Simulation summary

| Compound | Space group | Functional | Result |
|---|---|---|---|
| Ta6S | P-1 | r2SCAN meta-GGA | unscreened plasma energy of free electrons 2.00 eV; least unscreened plasma energy over polarisations 1.70 eV; lowest plasmon 22.13 eV; sunlight absorbed by an opaque piece 42 %; daylight through a 10 nm film 17 %; width of hyperbolic range 0.00 eV |
| VAgAu2 | P4/mmm | r2SCAN meta-GGA | unscreened plasma energy of free electrons 4.60 eV; least unscreened plasma energy over polarisations 3.86 eV; plasmonic quality −ε1/ε2 at 633 nm 0.40; sunlight absorbed by an opaque piece 35 %; daylight through a 10 nm film 21 %; width of hyperbolic range 0.00 eV |
| rocksalt yttrium arsenide | Fm-3m | r2SCAN meta-GGA | unscreened plasma energy of free electrons 1.74 eV; lowest plasmon 10.83 eV; sunlight absorbed by an opaque piece 63 %; daylight through a 10 nm film 40 %; mean interband ε2 from 800 to 2500 nm 5.7 |
| V2CrMn3 | P4/mmm | r2SCAN meta-GGA | unscreened plasma energy of free electrons 4.61 eV; lowest plasmon 15.32 eV; sunlight absorbed by an opaque piece 47 %; daylight through a 10 nm film 27 %; width of hyperbolic range 0.00 eV; mean interband ε2 from 800 to 2500 nm 17 |
| Cu2RhGe | Fmmm | r2SCAN meta-GGA | unscreened plasma energy of free electrons 4.85 eV; least unscreened plasma energy over polarisations 3.65 eV; lowest plasmon 17.44 eV; sunlight absorbed by an opaque piece 42 %; daylight through a 10 nm film 25 %; width of hyperbolic range 0.00 eV |
| TiV5Pd2 | P-4m2 | r2SCAN meta-GGA | unscreened plasma energy of free electrons 2.45 eV; least unscreened plasma energy over polarisations 2.15 eV; lowest plasmon 10.51 eV; plasmonic quality −ε1/ε2 at 633 nm 0.31; sunlight absorbed by an opaque piece 34 %; daylight through a 10 nm film 15 % |
| SrMgIn | P4/nmm | r2SCAN meta-GGA | unscreened plasma energy of free electrons 3.83 eV; least unscreened plasma energy over polarisations 1.89 eV; lowest plasmon 10.22 eV; plasmonic quality −ε1/ε2 at 633 nm 0.43; sunlight absorbed by an opaque piece 42 %; daylight through a 10 nm film 28 % |
| Ac2MgGa7 | P-4m2 | r2SCAN meta-GGA | unscreened plasma energy of free electrons 4.16 eV; least unscreened plasma energy over polarisations 2.66 eV; lowest plasmon 12.97 eV; plasmonic quality −ε1/ε2 at 633 nm 0.10; sunlight absorbed by an opaque piece 36 %; daylight through a 10 nm film 15 % |
| Ti2NbP | Pnma | r2SCAN meta-GGA | unscreened plasma energy of free electrons 2.40 eV; lowest plasmon 19.71 eV; sunlight absorbed by an opaque piece 42 %; daylight through a 10 nm film 18 %; width of hyperbolic range 0.00 eV; mean interband ε2 from 800 to 2500 nm 45 |
| Mg4Ag5Sn | P4/mmm | r2SCAN meta-GGA | unscreened plasma energy of free electrons 6.45 eV; least unscreened plasma energy over polarisations 4.96 eV; lowest plasmon 9.08 eV; plasmonic quality −ε1/ε2 at 633 nm 0.90; sunlight absorbed by an opaque piece 21 %; daylight through a 10 nm film 19 % |
| Sc3Rh7As4 | C2/m | r2SCAN meta-GGA | unscreened plasma energy of free electrons 2.68 eV; least unscreened plasma energy over polarisations 2.00 eV; lowest plasmon 17.32 eV; sunlight absorbed by an opaque piece 45 %; daylight through a 10 nm film 21 %; width of hyperbolic range 0.00 eV |
| Ti3C2 MXene | P63/mmc | r2SCAN meta-GGA | unscreened plasma energy of free electrons 2.81 eV; least unscreened plasma energy over polarisations 2.05 eV; lowest plasmon 12.53 eV; sunlight absorbed by an opaque piece 49 %; daylight through a 10 nm film 29 %; width of hyperbolic range 0.00 eV |
| Hf4CN3 | R-3m | r2SCAN meta-GGA | unscreened plasma energy of free electrons 7.44 eV; least unscreened plasma energy over polarisations 6.33 eV; lowest plasmon 19.30 eV; plasmonic quality −ε1/ε2 at 633 nm 6.1; sunlight absorbed by an opaque piece 20 %; daylight through a 10 nm film 73 % |
| Ca2PdAl12 | P4/nbm | r2SCAN meta-GGA | unscreened plasma energy of free electrons 4.34 eV; least unscreened plasma energy over polarisations 2.63 eV; lowest plasmon 14.30 eV; sunlight absorbed by an opaque piece 34 %; daylight through a 10 nm film 14 %; width of hyperbolic range 0.00 eV |
| BaMg3Ir | Pm-3m | r2SCAN meta-GGA | unscreened plasma energy of free electrons 4.26 eV; lowest plasmon 9.61 eV; sunlight absorbed by an opaque piece 54 %; daylight through a 10 nm film 32 %; mean interband ε2 from 800 to 2500 nm 4.0 |
| Mg6ZnGa2 | C2/m | r2SCAN meta-GGA | unscreened plasma energy of free electrons 6.94 eV; least unscreened plasma energy over polarisations 6.45 eV; lowest plasmon 12.22 eV; plasmonic quality −ε1/ε2 at 633 nm 1.6; sunlight absorbed by an opaque piece 15 %; daylight through a 10 nm film 15 % |
| Sr2Pd5Sn4 | Fmmm | r2SCAN meta-GGA | unscreened plasma energy of free electrons 3.44 eV; least unscreened plasma energy over polarisations 2.97 eV; lowest plasmon 11.63 eV; plasmonic quality −ε1/ε2 at 633 nm 0.24; sunlight absorbed by an opaque piece 44 %; daylight through a 10 nm film 40 % |
| Ca2NbPt3Si4 | P-4m2 | r2SCAN meta-GGA | unscreened plasma energy of free electrons 3.40 eV; least unscreened plasma energy over polarisations 1.26 eV; lowest plasmon 17.43 eV; sunlight absorbed by an opaque piece 42 %; daylight through a 10 nm film 22 %; width of hyperbolic range 0.00 eV |
| Rh4Ga3Sn | I4/mmm | r2SCAN meta-GGA | unscreened plasma energy of free electrons 5.85 eV; least unscreened plasma energy over polarisations 5.07 eV; lowest plasmon 18.31 eV; sunlight absorbed by an opaque piece 44 %; daylight through a 10 nm film 28 %; width of hyperbolic range 0.00 eV |
| LaSc2Zr | P4/mmm | r2SCAN meta-GGA | unscreened plasma energy of free electrons 3.46 eV; least unscreened plasma energy over polarisations 1.82 eV; lowest plasmon 12.61 eV; plasmonic quality −ε1/ε2 at 633 nm 0.36; sunlight absorbed by an opaque piece 35 %; daylight through a 10 nm film 24 % |
| ordered Pt2Sn0.5Si0.5 | R-3m | r2SCAN meta-GGA | unscreened plasma energy of free electrons 6.18 eV; least unscreened plasma energy over polarisations 5.85 eV; lowest plasmon 19.34 eV; plasmonic quality −ε1/ε2 at 633 nm 0.42; sunlight absorbed by an opaque piece 36 %; daylight through a 10 nm film 23 % |
| Cu2At3 | Imm2 | r2SCAN+rVV10 | unscreened plasma energy of free electrons 2.76 eV; least unscreened plasma energy over polarisations 2.69 eV; lowest plasmon 1.47 eV; width of clear window above plasmon 1.83 eV; sunlight absorbed by an opaque piece 69 %; daylight through a 10 nm film 92 % |
| SrCa2MgAg4 | R-3m | r2SCAN meta-GGA | unscreened plasma energy of free electrons 4.32 eV; least unscreened plasma energy over polarisations 4.15 eV; lowest plasmon 7.55 eV; plasmonic quality −ε1/ε2 at 633 nm 1.1; sunlight absorbed by an opaque piece 26 %; daylight through a 10 nm film 39 % |
| NiGe4 | P4/mmm | r2SCAN+rVV10 | unscreened plasma energy of free electrons 7.44 eV; least unscreened plasma energy over polarisations 6.94 eV; lowest plasmon 17.50 eV; plasmonic quality −ε1/ε2 at 633 nm 0.31; sunlight absorbed by an opaque piece 28 %; daylight through a 10 nm film 14 % |